First-principles data

r²SCAN run on Cl_O in a-InGaZnO4 (cooling rate 270 K/ps), relative to half a molecule each of Cl2 and O2, electron chemical potential at the CBM, O site with original nearest neighbours Ga at 1.90, 2.04 Å and In at 2.12, 2.30 Å (remark: a learned potential made the glass; not checked against measurements; one site in one model) finished: formation energy of the defect in the -1 charge state = 3.96 eV
rev-vdW-DF2 run on MoCpCl adsorbed on Mo(110) (remark: this method missed its lab check) finished: formation energy referenced to solid Mo and gas-phase CH4, HCl and H2 = 2.46 eV
rev-vdW-DF2 run on Al(acac) adsorbed on Al/Sc-terminated Al3Sc(111), acac: acetylacetonate (remark: this method missed its lab check) finished: formation energy referenced to solid Al and gas-phase CH4, H2O and H2 = 3.05 eV
RPBE//rev-vdW-DF2 run on PF2 adsorbed on Rh(211) (remark: the same calculation in rev-vdW-DF2 missed its lab check) finished: formation energy relative to HF(g), PH3(g) and H2(g) = -2.23 eV
HSE06 run on interstitial hydrogen in amorphous indium gallium zinc oxide (In:Ga:Zn = 1:4:1), averaged over 6 sites with the hydroxyl O coordinated by 1 Ga and 1 Zn, EF at the CBM, referenced to ½H2 (remark: a learned potential made the glass; not checked against measurements) finished: formation energy of the defect in the +1 charge state = -0.43 eV
r²SCAN+rVV10//rev-vdW-DF2 run on CCHCH2CCCH2CHC adsorbed on Ir(211) (remark: the same calculation in rev-vdW-DF2 missed its lab check) finished: formation energy relative to CH4(g) and H2(g) = 7.70 eV
rev-vdW-DF2 run on CH3C(CH)O adsorbed on Ru(10-15) (remark: this method missed its lab check) finished: formation energy relative to CH4(g), H2O(g) and H2(g) = 1.84 eV
HSE06 (relaxed in HSE06) run on one absorbed water molecule (undissociated or split into a hydroxyl pair) in an amorphous oxide with cation ratio In:Ga:Zn = 1:1:2, at a site beside a void where it rests at charge 0 as two hydroxyls, with O bonded to Ga at 1.85 Å, Zn at 2.07 Å, and O bonded to Zn at 2.03 Å, In at 2.19 Å, Zn at 2.44 Å, Fermi level at the conduction band minimum, against water vapour (remark: a learned potential made the glass; not checked against measurements, and a related check on crystals missed; without dispersion; one site in one model) finished: formation energy of the defect in the 0 charge state = -1.00 eV
HISS run on substitutional fluorine impurity (F_O) in an amorphous oxide of In and Ga in the atomic ratio 2:1, oxygen position formerly bound to gallium (1.84 Å) and indium (2.11, 2.20 Å), electron chemical potential at the CBM, atomic references ½F2 and ½O2 (remark: a learned potential made the glass; not checked against measurements; one site in one model) finished: formation energy of the defect in the +1 charge state = -0.54 eV, formation energy of the defect in the -1 charge state = 0.83 eV
RPBE//rev-vdW-DF2 run on N(CH3)2 adsorbed on Si-terminated tetragonal MoSi2(112) precovered with 1.6 N(CH3)2 per nm², A = 1.24 nm² (remark: the same calculation in rev-vdW-DF2 missed its lab check on clean surfaces) finished: formation energy relative to CH4(g), NH3(g) and H2(g) = 1.88 eV, change in adsorbate binding energy from the clean surface (positive = weakened, negative = strengthened) = 0.36 eV
optB88-vdW//rev-vdW-DF2 run on CH2NH2/RuAl(100) (Al-terminated) (remark: the same calculation in rev-vdW-DF2 missed its lab check) finished: formation energy relative to CH4(g), NH3(g) and H2(g) = 0.07 eV
r²SCAN+rVV10//rev-vdW-DF2 run on CH3CCHN(CH3)CH3 on the mixed aluminum/nickel-terminated NiAl (110) surface (remark: the same calculation in rev-vdW-DF2 missed its lab check) finished: formation energy relative to CH4(g), NH3(g) and H2(g) = 5.03 eV
optB88-vdW//rev-vdW-DF2 run on Al(CH3CH(CH2)CH3)2Cp adsorbed on Al/Co-terminated CoAl(110) (remark: the same calculation in rev-vdW-DF2 missed its lab check) finished: energy of formation from gaseous Al(CH3CH(CH2)CH3)2Cp = -2.80 eV, ΔEf (vs. Al(s), CH4(g), H2(g)) = 7.86 eV
HSE06 run on interstitial hydrogen close to the interface of m-HfO2(001) with amorphous SiO2, 3.4 Å into the amorphous SiO2 from interface 2, bonded to 1 O at charge +1, bonded to 1 Si at charge -1, Fermi level at the VBM of monoclinic HfO2, against H2 molecules (remark: one site in one model; its depth differs with its charge; not checked against measurements) finished: formation energy, charge state +1 = -3.11 eV
RPBE//rev-vdW-DF2 run on SiClOC(CH3)(CHC(CH3)(O)) adsorbed on Ni/Si-terminated NiSi(010) (axes b < a < c) (remark: the same calculation in rev-vdW-DF2 missed its lab check) finished: formation energy relative to CH4(g), H2O(g), SiH4(g), HCl(g) and H2(g) = 3.97 eV
rev-vdW-DF2 run on CH3CHCH/RhSi(011) (MnP-type, Si-terminated, axes b < a < c) (remark: this method missed its lab check) finished: formation energy relative to CH4(g) and H2(g) = 2.38 eV
r²SCAN run on O_i in a-In-Zn-O (In:Zn = 5:1), at a site where it rests at charge 0 as a peroxide ion, with O bonded to In at 2.13 Å, In at 2.21 Å, and O bonded to In at 2.14 Å, In at 2.33 Å, In at 2.63 Å, Fermi level at the conduction band minimum, against ½O2 (remark: a learned potential made the glass; not checked against measurements, and a related check on crystals missed; one site in one model) finished: formation energy of the defect in the 0 charge state = 0.63 eV, formation energy of the defect in the -2 charge state = 0.28 eV
HSE06 run on interstitial H near the Si(110)/SiO2 interface, 3.4 Å into the Si from interface 2, bonded to 2 Si at charge +1, bonded to 1 Si at charge -1, Fermi level at the VBM of Si, against H2 molecules (remark: one site in one model; not checked against measurements) finished: formation energy, charge state 0 = 1.59 eV
HISS run on a C vacancy near the interface of SiO2 on 4H-SiC(11-20), 2.2 Å into the 4H-SiC from interface 2, at a site bonded to 4 Si, Fermi level at the VBM of 4H-SiC, against graphite (remark: one site in one model; the defect moves or rebonds away from this site; not checked against measurements) finished: formation energy, charge state +2 = -0.18 eV, formation energy, charge state +1 = 0.08 eV, formation energy, charge state 0 = 2.14 eV
r²SCAN run on substitutional fluorine impurity (F_O) in an amorphous oxide of In and Zn in the atomic ratio 1:2, relative to half a molecule each of F2 and O2, electron chemical potential at the CBM, O site with original nearest neighbours Zn at 2.02, 2.04 Å and In at 2.09, 2.16 Å (remark: a learned potential made the glass; not checked against measurements; one site in one model) finished: formation energy of the defect in the +1 charge state = -1.66 eV
rev-vdW-DF2 run on CH3CH(C)NCHCNCCH(ads) on Ni(111) (remark: this method missed its lab check) finished: formation energy relative to CH4(g), NH3(g) and H2(g) = 9.36 eV
rev-vdW-DF2 run on CH3N(CH)CH2 on the mixed aluminum/rhodium-terminated RhAl (110) surface (remark: this method missed its lab check) finished: formation energy relative to CH4(g), NH3(g) and H2(g) = 3.09 eV
optB88-vdW//rev-vdW-DF2 run on Ti(cyclo[CCHCHCHCH]) adsorbed on Si-terminated TiSi(210) (axes b < c < a) (remark: the same calculation in rev-vdW-DF2 missed its lab check) finished: ΔEf (vs. Ti(s), CH4(g), H2(g)) = 4.71 eV
rev-vdW-DF2 run on CoO(EtCp) adsorbed on Co(0001) (remark: this method missed its lab check) finished: formation energy referenced to solid Co and gas-phase CH4, H2O and H2 = 5.70 eV
DD-PBE0 run on interstitial O in amorphous In-Ga oxide (In:Ga = 1:5), at a site where it rests at charge 0 as a peroxide ion, with O bonded to Ga at 1.97 Å, Ga at 2.01 Å, and O bonded to Ga at 1.92 Å, Ga at 2.02 Å, Fermi level at the conduction band minimum, against ½O2 (remark: a learned potential made the glass; not checked against measurements, and a related check on crystals missed; one site in one model) finished: formation energy of the defect in the 0 charge state = 0.98 eV, formation energy of the defect in the -2 charge state = -2.63 eV
HISS run on interstitial O in amorphous Ga-Zn oxide (Ga:Zn = 1:1), at a site where it rests at charge 0 as a peroxide ion, with O bonded to Ga at 1.91 Å, Zn at 2.00 Å, and O bonded to Ga at 1.89 Å, Zn at 2.32 Å, Fermi level at the conduction band minimum, against ½O2 (remark: a learned potential made the glass; not checked against measurements, and a related check on crystals missed; a single hole may be bound too weakly; one site in one model; a lower form of another sort isn't counted) finished: formation energy of the defect in the -1 charge state = -0.34 eV
r²SCAN run on an interstitial O2 molecule in amorphous In-Ga-Zn oxide (In:Ga:Zn = 3:1:1), at a site beside a void where it rests at charge 0 as a triplet O2 molecule, with O bonded to no metal, and O bonded to no metal, Fermi level at the conduction band minimum, against O2 gas (remark: a learned potential made the glass; not checked against measurements, and a related check on crystals missed; without dispersion; one site in one model) finished: formation energy of the defect in the 0 charge state = 0.60 eV, formation energy of the defect in the -1 charge state = 0.22 eV, formation energy of the defect in the -2 charge state = 0.26 eV
DD-PBE0 run on interstitial fluorine in amorphous indium gallium zinc oxide (In:Ga:Zn = 4:1:1), fluoride site at q = -1, bond lengths F–In 2.18 and 2.20 Å, F–Zn 2.23 Å, EF at the CBM, relative to ½F2 (remark: a learned potential made the glass; not checked against measurements; one site in one model) finished: formation energy of the defect in the -1 charge state = -3.44 eV
DD-PBE0 run on substitutional nitrogen impurity (N_O) in an amorphous oxide of In and Zn in the atomic ratio 1:5, n-type limit (EF at the CBM), ½N2 and ½O2 reservoirs, O site with pre-defect bonds to Zn of 1.95, 1.96, 1.96 and 2.01 Å (remark: a learned potential made the glass; not checked against measurements, and a related check on crystals missed; one site in one model) finished: formation energy of the defect in the +1 charge state = 5.58 eV, formation energy of the defect in the -1 charge state = 3.72 eV
r²SCAN+rVV10//rev-vdW-DF2 run on SiN(CH3)2 adsorbed on Si-terminated ZrSi2(021) (axes c < a < b) (remark: the same calculation in rev-vdW-DF2 missed its lab check) finished: formation energy referenced to gas-phase CH4, NH3, SiH4 and H2 = 0.60 eV
DD-PBE0 run on interstitial oxygen in amorphous indium gallium zinc oxide (In:Ga:Zn = 2:1:2), at a site where it rests at charge 0 as a peroxide ion, with O bonded to Ga at 1.98 Å, In at 2.24 Å, and O bonded to Zn at 1.95 Å, Zn at 1.99 Å, Fermi level at the conduction band minimum, against ½O2 (remark: a learned potential made the glass; not checked against measurements, and a related check on crystals missed; one site in one model) finished: formation energy of the defect in the 0 charge state = 0.82 eV, formation energy of the defect in the -2 charge state = -1.58 eV
r²SCAN run on one F atom replacing one O atom in amorphous In-Ga-Zn oxide (In:Ga:Zn atomic ratio 4:2:3), site average, EF at the conduction-band edge, referenced to ½F2 and ½O2 (remark: a learned potential made the glass; not checked against measurements) finished: formation energy of the defect in the +1 charge state = -1.22 eV